compound; method; grain boundary specific resistivity [fΩ m²]
Mo Σ9(114) GB (form II); LDA (CP2K, unrelaxed, basis: double-ζ polarised, grid ry: 600, mesh ang: 30, reach ang: 12, transmission mesh ang: 130); 1.005
Σ3 (110) twist boundary in copper; r²SCAN (our DFT code, on a learned potential's structure, mesh ang: 28, transmission mesh ang: 130); 0.122
S-doped Σ5(210) boundary of copper (dopant replacing the host atom at the compressed site, vacancy at the expanded site); LDA (CP2K, on a learned potential's structure, mesh ang: 28, transmission mesh ang: 130); 0.748
(101̄2) GB in Ru; LDA (CP2K, unrelaxed, basis: double-ζ polarised, mesh ang: 28, reach ang: 12, transmission mesh ang: 130); 0.554